Computed values

formula & symmetry & method & result \\
\hline
Co1 Cr1 Fe1 Si1 & F$\bar{4}$3m, cubic & r2SCAN & permittivity at 633 nm (ε1) 21; permittivity at 633 nm (ε2) 21 \\
P1 Si1 W2 & P4mm, tetragonal & r2SCAN & colour CIELAB (L*) 75; colour CIELAB (a*) -2; colour CIELAB (b*) -2; colour CIELAB (C*) 3 \\